Computed values

We ran RPBE//rev-vdW-DF2 on the (10-12) surface of TaSi2 (P6422) (outer planes as cut: Si2/Si/TaSi/Ta at depths of 0.0/0.5/0.9/1.3 Å) (remark: not checked against measurements) and found that its work function is 4.7 eV. As measured, TaSi2 (P6222) has a work function of 4.71 eV (298 K).